Compound & Case & Theory & Remark & Result \\
\hline
gaseous WFCl5 & name: pentachlorofluorotungsten & B2GP-PLYP-D3(BJ)//ωB97X-D3(BJ) & not checked against measurements & vertical ionization energy 11.24 eV; adiabatic ionisation energy 10.26 eV; vertical electron affinity 3.73 eV; EA_adiab 3.97 eV; vertical detachment energy of the anion 4.08 eV \\
gaseous PO2Br & name: bromodioxophosphorus & PBE0-D3(BJ)//ωB97X-D3(BJ) & not checked against measurements & vertical ionization energy 11.70 eV; adiabatic ionisation energy 11.58 eV; vertical electron affinity 0.88 eV; EA_adiab 2.33 eV; vertical detachment energy of the anion 3.58 eV \\
gaseous BCl2(StBu) & name: (tert-butanethiolato)dichloroborane & PBE0-D3(BJ)//ωB97X-D3(BJ) & not checked against measurements & vertical ionization energy 9.43 eV; adiabatic ionisation energy 8.97 eV; EA_adiab 0.36 eV; vertical detachment energy of the anion 1.45 eV \\
gaseous Nb(O)H2 & name: dihydridooxoniobium & r2SCAN-D4//ωB97X-D3(BJ) & not checked against measurements & vertical ionization energy 8.41 eV; vertical electron affinity 0.93 eV; EA_adiab 1.45 eV; vertical detachment energy of the anion 1.91 eV \\
gaseous TaF4(OtBu) & name: (tert-butoxo)tetrafluorotantalum & ωB97M-V//ωB97X-D3(BJ) & not checked against measurements & vertical ionization energy 11.61 eV; adiabatic IP (cation undergoes rearrangement) 9.58 eV; EA_adiab 0.71 eV; vertical detachment energy of the anion 1.95 eV \\
gaseous SnCl2(C2H4) & name: dichloro(ethylene)tin & r2SCAN-D4//ωB97X-D3(BJ) & not checked against measurements & vertical ionization energy 9.21 eV; adiabatic ionisation energy 8.77 eV; vertical electron affinity 0.72 eV; electron affinity (adiabatic, anion in loosely held pieces) 1.45 eV; VDE of the anion (dissociated into weakly bound fragments) 1.87 eV \\
gaseous chd & name: 1,3-cyclohexadiene & CCSD(T)//ωB97X-D3(BJ) & - & vertical ionization energy 8.50 eV; adiabatic ionisation energy 8.23 eV \\
gaseous GeH2(NMe2) & name: (dimethylamido)dihydridogermanium & r2SCAN-D4//ωB97X-D3(BJ) & not checked against measurements & vertical ionization energy 7.19 eV; adiabatic ionisation energy 6.57 eV; vertical electron affinity 0.64 eV; EA_adiab 1.42 eV; vertical detachment energy of the anion 2.29 eV \\
gaseous RhI4 & name: rhodium tetraiodide & ωB97M-V//ωB97X-D3(BJ) & not checked against measurements; unsure, as CCSD(T) disagrees; spin-contaminated & vertical ionization energy 8.88 eV \\
gaseous Ta(NtBu)Br2 & name: dibromo(tert-butylimido)tantalum & PBE0-D3(BJ)//ωB97X-D3(BJ) & not checked against measurements & vertical ionization energy 7.95 eV; adiabatic ionisation energy 7.49 eV; vertical electron affinity 1.31 eV \\
gaseous Co(CO)2(NO)(PH3) & name: dicarbonyl(nitrosyl)(phosphine)cobalt & PBE0-D3(BJ)//ωB97X-D3(BJ) & not checked against measurements & vertical ionization energy 7.82 eV; adiabatic ionisation energy 7.34 eV; EA_adiab 0.86 eV; vertical detachment energy of the anion 1.47 eV \\
gaseous Si(SiH3)F2 & name: difluoro(silyl)silicon & r2SCAN-D4//ωB97X-D3(BJ) & not checked against measurements & vertical ionization energy 8.63 eV; vertical electron affinity 1.13 eV; EA_adiab 1.79 eV; vertical detachment energy of the anion 2.27 eV \\
gaseous Ni(EtCp) & name: (ethylcyclopentadienyl)nickel & CCSD(T)//ωB97X-D3(BJ) & - & vertical ionization energy 6.67 eV \\
gaseous InMe2(OPh) & name: dimethyl(phenoxo)indium & PBE0-D3(BJ)//ωB97X-D3(BJ) & not checked against measurements & vertical ionization energy 7.56 eV; adiabatic ionisation energy 7.04 eV; EA_adiab 0.94 eV; vertical detachment energy of the anion 1.86 eV \\
gaseous TaI3 & name: tantalum triiodide & CCSD(T)//ωB97X-D3(BJ) & not checked against measurements; a ground state's spin is unsure & vertical ionization energy 6.93 eV; adiabatic ionisation energy 6.91 eV; EA_adiab 1.94 eV \\
gaseous OsCl4 & name: osmium tetrachloride & r2SCAN-D4//ωB97X-D3(BJ) & not checked against measurements; a ground state's spin is unsure & vertical ionization energy 9.46 eV; adiabatic ionisation energy 8.72 eV; vertical electron affinity 3.37 eV; EA_adiab 3.79 eV \\
gaseous GeClI2 & name: chlorodiiodogermyl radical & ωB97M-V//ωB97X-D3(BJ) & not checked against measurements & vertical ionization energy 8.66 eV; adiabatic ionisation energy 7.88 eV; EA_adiab 3.83 eV \\
gaseous TeHMe & name: hydrido(methyl)tellurium & CCSD(T)//ωB97X-D3(BJ) & not checked against measurements & vertical ionization energy 8.38 eV; adiabatic ionisation energy 8.36 eV \\
gaseous SnH3Me & name: trihydrido(methyl)tin & ωB97M-V//ωB97X-D3(BJ) & not checked against measurements & vertical ionization energy 10.63 eV; adiabatic ionisation energy 9.48 eV \\
gaseous IrFCl & name: chlorofluoroiridium & ωB97M-V//ωB97X-D3(BJ) & not checked against measurements & vertical ionization energy 10.33 eV; adiabatic ionisation energy 10.28 eV; vertical electron affinity 2.65 eV; EA_adiab 2.77 eV; vertical detachment energy of the anion 2.87 eV \\
gaseous TeO2(OH) & name: hydroxodioxotellurium & r2SCAN-D4//ωB97X-D3(BJ) & not checked against measurements & vertical ionization energy 10.51 eV; adiabatic IP (cation undergoes rearrangement) 9.37 eV; vertical electron affinity 3.47 eV; EA_adiab 3.84 eV; vertical detachment energy of the anion 3.83 eV \\
gaseous Ru(PMe3) & name: (trimethylphosphine)ruthenium & CCSD(T)//ωB97X-D3(BJ) & not checked against measurements & vertical ionization energy 5.92 eV; adiabatic ionisation energy 5.75 eV; vertical electron affinity 0.46 eV; EA_adiab 0.59 eV; vertical detachment energy of the anion 0.62 eV \\
gaseous ZrCp(NH2)3 & name: triamido(cyclopentadienyl)zirconium & r2SCAN-D4//ωB97X-D3(BJ) & not checked against measurements & vertical ionization energy 7.94 eV; adiabatic ionisation energy 7.47 eV \\
gaseous RuBr2 & name: ruthenium dibromide & PBE0-D3(BJ)//ωB97X-D3(BJ) & not checked against measurements & vertical ionization energy 9.49 eV; vertical electron affinity 2.55 eV; EA_adiab 2.61 eV; vertical detachment energy of the anion 2.67 eV \\
gaseous TiF3(OH) & name: trifluoro(hydroxo)titanium & B2GP-PLYP-D3(BJ)//ωB97X-D3(BJ) & not checked against measurements & vertical ionization energy 13.13 eV; adiabatic ionisation energy 12.09 eV; vertical electron affinity 0.24 eV; EA_adiab 1.22 eV; vertical detachment energy of the anion 2.14 eV \\
gaseous SiOCl & name: chlorooxosilicon & CCSD(T)//ωB97X-D3(BJ) & not checked against measurements & vertical ionization energy 10.07 eV; vertical electron affinity 2.64 eV; EA_adiab 3.17 eV; vertical detachment energy of the anion 3.69 eV \\
gaseous IrOI2 & name: diiodooxoiridium & CCSD(T)//ωB97X-D3(BJ) & not checked against measurements & vertical ionization energy 8.84 eV; EA_adiab 2.83 eV \\
gaseous Ru(O)H & name: hydridooxoruthenium & ωB97M-V//ωB97X-D3(BJ) & not checked against measurements & vertical ionization energy 9.06 eV; vertical electron affinity 1.31 eV \\
gaseous RhCl(CO)2 & name: dicarbonylchlororhodium & CCSD(T)//ωB97X-D3(BJ) & not checked against measurements & vertical ionization energy 9.64 eV; adiabatic ionisation energy 9.42 eV; vertical electron affinity 1.79 eV; EA_adiab 2.30 eV; vertical detachment energy of the anion 2.78 eV \\
gaseous MoSCl & name: chlorosulfidomolybdenum & ωB97M-V//ωB97X-D3(BJ) & not checked against measurements & vertical ionization energy 8.57 eV; adiabatic ionisation energy 8.26 eV; vertical electron affinity 1.79 eV; EA_adiab 2.04 eV; vertical detachment energy of the anion 2.22 eV \\
gaseous W(CO)3 & name: tricarbonyltungsten & ωB97M-V//ωB97X-D3(BJ) & not checked against measurements & vertical ionization energy 7.93 eV; adiabatic ionisation energy 7.76 eV; vertical electron affinity 1.62 eV; EA_adiab 1.68 eV; vertical detachment energy of the anion 1.74 eV \\
gaseous InH2(NEt2) & name: (diethylamido)dihydridoindium & B2GP-PLYP-D3(BJ)//ωB97X-D3(BJ) & not checked against measurements & vertical ionization energy 7.75 eV; adiabatic ionisation energy 7.15 eV; EA_adiab 0.39 eV; vertical detachment energy of the anion 1.13 eV \\